Simulation summary

Task: estimate the GGA-PBEsol result for KLiBe2Sb2 [P-3m1].
Answer: hole mass (harmonic mean over directions) 0.281 m_e, shear modulus (Hill average) 24.36 GPa, Young's modulus (Hill average) 60.38 GPa, elastic constant C11 110.4 GPa and elastic constant C12 20.79 GPa

Q: What does r²SCAN give for rhombohedral InYS2 [R-3m, No. 166]?
A: The hole mass (harmonic mean over directions) is 0.313 m_e.

Task: estimate the r²SCAN result for monoclinic Na3ScY2O6 [C2/m, No. 12] (remark: doubtful).
Answer: hole mass (harmonic mean over directions) 1.127 m_e

Task: estimate the TASK result for trigonal ordered Mg0.25Cd0.75S0.25Te0.75 [P3m1, No. 156].
Answer: hole mass (harmonic mean over directions) 0.386 m_e

Q: What does r²SCAN give for tetragonal ScZn2LiSe4 [I-42m, No. 121]?
A: The hole mass (harmonic mean over directions) is 1.114 m_e.

Q: What does MGGAC give for Ga2AsPS6Se2 [P1]?
A: The hole mass (harmonic mean over directions) is 0.971 m_e.

Q: What does GGA-PBEsol give for tetragonal ordered Cd0.5Zn0.5SiAs2 [I-4, No. 82]?
A: The hole mass (harmonic mean over directions) is 0.154 m_e, the shear modulus (Hill average) is 37.70 GPa, the Young's modulus (Hill average) is 96.05 GPa, the elastic constant C11 is 107.2 GPa and the elastic constant C12 is 51.59 GPa.

Q: What does GGA-PBEsol give for BaAuSeF [P4/nmm]?
A: The hole mass (harmonic mean over directions) is 0.421 m_e.